Simulation summary

CuGeAsTe (R3m, #160) / Boltzmann equation in r²SCAN+rVV10 (remark: without scattering by electrons; metallic, and in good metals electrons carry most of the heat; the lattice part leaves out scattering by electrons, so may be too high) / electronic thermal conductivity at 300 K from the Wiedemann–Franz law (r2SCAN): 15.00 W m-1 K-1 / maximum-to-minimum directional phonon thermal conductivity ratio at 300 K from vdW-corrected r²SCAN: 1.05 / vdW-corrected r2SCAN phonon thermal conductivity κph in the direction of poorest heat conduction at 300 K: 12.71 W m-1 K-1 / average lattice thermal conductivity at 300 K from the Boltzmann transport equation with r2SCAN: 13.11 W m-1 K-1
InY₃N₂ (P6₃/mmc, #194) / Boltzmann equation in r²SCAN (remark: without scattering by electrons; metallic, and in good metals electrons carry most of the heat; the lattice part leaves out scattering by electrons, so may be too high) / electronic thermal conductivity at 300 K from the Wiedemann–Franz law (PBEsol): 27.00 W m-1 K-1 / ratio of the largest to the smallest principal lattice thermal conductivity at 300 K calculated with r2SCAN: 1.81 / minimum over directions of the r2SCAN lattice thermal conductivity (LTC) at 300 K: 3.40 W m-1 K-1 / average lattice thermal conductivity at 300 K from the Boltzmann transport equation with r2SCAN: 5.23 W m-1 K-1
HfTe₄ (P4/mcc, #124) / r²SCAN+rVV10 (remark: without scattering by electrons; metallic, and in good metals electrons carry most of the heat; the lattice part leaves out scattering by electrons, so may be too high) / electronic thermal conductivity at 300 K from the Wiedemann–Franz law (r2SCAN): 9.30 W m-1 K-1 / κL along a at 300 K (BTE, r2SCAN): 2.89 W m-1 K-1 / b-axis lattice thermal conductivity at 300 K from the Boltzmann transport equation with r2SCAN: 2.89 W m-1 K-1 / phonon thermal conductivity along the c axis at 300 K from r2SCAN Boltzmann transport calculations: 4.73 W m-1 K-1 / κL (avg., isotopically pure, 300 K, r2SCAN-BTE): 3.54 W m-1 K-1 / lattice thermal conductivity along the most conductive direction at 300 K (BTE, r2SCAN): 4.73 W m-1 K-1
SrHfP2 (R-3m) / Boltzmann equation in r²SCAN (remark: without scattering by electrons; metallic, and in good metals electrons carry most of the heat; the lattice part leaves out scattering by electrons, so may be too high) / electronic thermal conductivity at 300 K from the Wiedemann–Franz law (PBEsol): 23.00 W m-1 K-1 / ratio of maximum to minimum directional lattice thermal conductivity at 300 K from the Boltzmann transport equation with the r2SCAN functional: 1.41 / r2SCAN BTE phonon thermal conductivity κph in the direction of poorest heat conduction at 300 K: 6.01 W m-1 K-1 / r2SCAN direction-averaged lattice thermal conductivity κL at 300 K: 7.6 W m-1 K-1